* RhZrTe (F-43m): DFT-PBE average volume per atom 22 Å^3/atom
* Li2CaH4 (Cmcm, No. 63): DFT-r2SCAN average volume per atom 10 Å^3/atom